Simulation summary

| Formula | Case | Method | Remark | q$_{stable}$ (E$_{F}$ = E$_{CBM}$ of monolayer WSe$_{2}$) [e] |
|---|---|---|---|---|
| Se vacancy with one F atom added, near the a-HfO$_{2}$/ML-WSe$_{2}$ interface | defect depth 1.6 Å from interface 1, host monolayer WSe$_{2}$ | TASK | one site in one model; shallow levels aren't counted; includes a wider rearrangement of the stack; its depth differs with its charge | -2 |